{"formula": "RbSmO2", "sg": "R-3m", "xc": "r2SCAN meta-GGA", "occupation n_4p per Rb atom": 5.9, "VBM-referenced center of mass of the occupied Rb 4p partial DOS [eV]": -9.92, "occupation n_5d per Sm atom": 1.3, "VBM-referenced center of mass of the occupied Sm 5d partial DOS [eV]": -1.48, "occupation n_2p per O atom": 5.0, "VBM-referenced center of mass of the occupied O 2p partial DOS [eV]": -0.93}
{"formula": "C9H9Cl3", "sg": "P-1", "xc": "r2SCAN+rVV10", "occupation n_2p per C atom": 3.1, "occupation n_1s per H atom": 0.7, "VBM-referenced center of mass of the occupied H 1s partial DOS [eV]": -4.93, "occupation n_3p per Cl atom": 5.1, "VBM-referenced center of mass of the occupied Cl 3p partial DOS [eV]": -3.12}
{"formula": "chalcopyrite ZnGeP2", "xc": "r2SCAN meta-GGA", "occupation n_3d per Zn atom": 10, "VBM-referenced center of mass of the occupied Zn 3d partial DOS [eV]": -6.95, "occupation n_4s per Ge atom": 1.3, "VBM-referenced center of mass of the occupied Ge 4s partial DOS [eV]": -10.03, "occupation n_4p per Ge atom": 2.4, "occupation n_3p per P atom": 4.0}
{"formula": "MnPtCuZn", "sg": "F-43m", "xc": "r2SCAN meta-GGA", "occupation n_3d per Zn atom": 10, "DOS-weighted average of E − EF over occupied Zn 3d states [eV]": -7.48}
{"formula": "Rb3AgMn2Br8", "sg": "P-3m1", "xc": "r2SCAN+U+rVV10", "occupation n_4p per Rb atom": 6.0, "VBM-referenced center of mass of the occupied Rb 4p partial DOS [eV]": -10.22, "occupation n_4d per Ag atom": 9.9, "VBM-referenced center of mass of the occupied Ag 4d partial DOS [eV]": -2.33, "occupation n_3d per Mn atom": 5.2, "VBM-referenced center of mass of the occupied Mn 3d partial DOS [eV]": -3.33}
{"formula": "La6Sn2CN", "sg": "Fm-3m", "xc": "r2SCAN meta-GGA", "occupation n_5d per La atom": 1.9, "DOS-weighted average of E − EF over occupied La 5d states [eV]": -1.95, "occupation n_4f per La atom": 0.2, "DOS-weighted average of E − EF over occupied La 4f states [eV]": -1.74, "occupation n_5s per Sn atom": 1.4, "DOS-weighted average of E − EF over occupied Sn 5s states [eV]": -7.18}
{"formula": "LuBiV2O8", "sg": "I-4m2", "xc": "r2SCAN meta-GGA", "occupation n_6p per Bi atom": 1.1, "VBM-referenced center of mass of the occupied Bi 6p partial DOS [eV]": -4.29, "occupation n_3d per V atom": 2.9, "VBM-referenced center of mass of the occupied V 3d partial DOS [eV]": -3.54, "occupation n_2p per O atom": 4.8, "VBM-referenced center of mass of the occupied O 2p partial DOS [eV]": -2.56}
{"formula": "In(SeO4)F", "sg": "C2/m", "xc": "r2SCAN meta-GGA", "occupation n_2p per O atom": 4.8, "VBM-referenced center of mass of the occupied O 2p partial DOS [eV]": -1.96, "occupation n_2p per F atom": 5.6, "VBM-referenced center of mass of the occupied F 2p partial DOS [eV]": -2.20}
{"formula": "YRh4GaSn2", "sg": "R-3m", "xc": "r2SCAN meta-GGA", "occupation n_4p per Ga atom": 2.0, "DOS-weighted average of E − EF over occupied Ga 4p states [eV]": -4.35, "occupation n_5s per Sn atom": 1.2, "DOS-weighted average of E − EF over occupied Sn 5s states [eV]": -8.52, "occupation n_5p per Sn atom": 2.6, "DOS-weighted average of E − EF over occupied Sn 5p states [eV]": -3.82}
{"formula": "Tl2SrPuS4", "sg": "P2/m", "xc": "r2SCAN+rVV10", "occupation n_6s per Tl atom": 1.9, "VBM-referenced center of mass of the occupied Tl 6s partial DOS [eV]": -4.42, "occupation n_6p per Tl atom": 0.9, "occupation n_6d per Pu atom": 2.4, "occupation n_5f per Pu atom": 5.0, "VBM-referenced center of mass of the occupied Pu 5f partial DOS [eV]": -1.67}
{"formula": "V3Mn8In", "sg": "P3m1", "xc": "r2SCAN meta-GGA", "occupation n_3d per V atom": 3.9, "DOS-weighted average of E − EF over occupied V 3d states [eV]": -1.48, "occupation n_3d per Mn atom": 5.7, "DOS-weighted average of E − EF over occupied Mn 3d states [eV]": -2.98, "occupation n_5s per In atom": 1.3, "DOS-weighted average of E − EF over occupied In 5s states [eV]": -6.64}
{"formula": "Y2MoRu5B2", "sg": "P4/mbm", "xc": "r2SCAN meta-GGA", "occupation n_2p per B atom": 2.4, "DOS-weighted average of E − EF over occupied B 2p states [eV]": -3.69}
{"formula": "VCrMn2", "sg": "P4/mmm", "xc": "r2SCAN meta-GGA", "occupation n_3d per V atom": 4.0, "DOS-weighted average of E − EF over occupied V 3d states [eV]": -1.95, "occupation n_3d per Cr atom": 5.0, "DOS-weighted average of E − EF over occupied Cr 3d states [eV]": -2.73, "occupation n_3d per Mn atom": 5.7, "DOS-weighted average of E − EF over occupied Mn 3d states [eV]": -3.04}
{"formula": "Y2NiCu", "sg": "P2_1/m", "xc": "r2SCAN meta-GGA", "occupation n_4d per Y atom": 2.2, "DOS-weighted average of E − EF over occupied Y 4d states [eV]": -1.92, "occupation n_3d per Ni atom": 8.9, "DOS-weighted average of E − EF over occupied Ni 3d states [eV]": -1.78, "occupation n_3d per Cu atom": 9.7, "DOS-weighted average of E − EF over occupied Cu 3d states [eV]": -3.46}
{"formula": "Ba3Au2", "sg": "R-3m", "xc": "r2SCAN+rVV10", "occupation n_5p per Ba atom": 6.0, "DOS-weighted average of E − EF over occupied Ba 5p states [eV]": -14.43, "occupation n_5d per Au atom": 9.8, "DOS-weighted average of E − EF over occupied Au 5d states [eV]": -4.85}
{"formula": "Ba2Mg12Zn5", "sg": "R-3m", "xc": "r2SCAN meta-GGA", "occupation n_5p per Ba atom": 6.0, "DOS-weighted average of E − EF over occupied Ba 5p states [eV]": -13.69, "occupation n_3d per Zn atom": 10, "DOS-weighted average of E − EF over occupied Zn 3d states [eV]": -7.35}
{"formula": "La2CuAg", "sg": "Amm2", "xc": "r2SCAN meta-GGA", "occupation n_4d per Ag atom": 9.7, "DOS-weighted average of E − EF over occupied Ag 4d states [eV]": -5.47}
{"formula": "Ba2Ni2In", "sg": "R-3m", "xc": "r2SCAN+rVV10", "occupation n_5p per In atom": 2.9, "DOS-weighted average of E − EF over occupied In 5p states [eV]": -2.51}
{"formula": "CsAc2PtO5", "sg": "P4/mbm", "xc": "r2SCAN meta-GGA", "occupation n_5p per Cs atom": 5.8, "VBM-referenced center of mass of the occupied Cs 5p partial DOS [eV]": -7.34, "occupation n_5d per Pt atom": 7.9, "VBM-referenced center of mass of the occupied Pt 5d partial DOS [eV]": -3.11, "occupation n_6d per Ac atom": 1.1, "VBM-referenced center of mass of the occupied Ac 6d partial DOS [eV]": -2.79}
{"formula": "Sr2TiPt4Sn3", "sg": "P-4m2", "xc": "r2SCAN meta-GGA", "occupation n_3d per Ti atom": 2.8, "DOS-weighted average of E − EF over occupied Ti 3d states [eV]": -1.80, "occupation n_5d per Pt atom": 9.1, "DOS-weighted average of E − EF over occupied Pt 5d states [eV]": -3.49, "occupation n_5s per Sn atom": 1.5, "DOS-weighted average of E − EF over occupied Sn 5s states [eV]": -7.89}
{"formula": "ErNiGe2", "sg": "Immm", "xc": "r2SCAN meta-GGA", "occupation n_4p per Ge atom": 2.9, "DOS-weighted average of E − EF over occupied Ge 4p states [eV]": -3.55}
{"formula": "ZrTiCuAu", "sg": "P4mm", "xc": "r2SCAN meta-GGA", "occupation n_4d per Zr atom": 3.2, "DOS-weighted average of E − EF over occupied Zr 4d states [eV]": -1.71, "occupation n_3d per Ti atom": 2.9, "DOS-weighted average of E − EF over occupied Ti 3d states [eV]": -1.47, "occupation n_3d per Cu atom": 9.7, "DOS-weighted average of E − EF over occupied Cu 3d states [eV]": -3.21}
{"formula": "Sr2PtAu", "sg": "P2_1/m", "xc": "r2SCAN meta-GGA", "occupation n_5d per Pt atom": 9.5, "DOS-weighted average of E − EF over occupied Pt 5d states [eV]": -2.56, "occupation n_5d per Au atom": 9.8, "DOS-weighted average of E − EF over occupied Au 5d states [eV]": -4.82}
{"formula": "Mg3VIr4", "sg": "P4/mmm", "xc": "r2SCAN meta-GGA", "occupation n_3d per V atom": 3.7, "DOS-weighted average of E − EF over occupied V 3d states [eV]": -3.07, "occupation n_5d per Ir atom": 8.4, "DOS-weighted average of E − EF over occupied Ir 5d states [eV]": -2.71}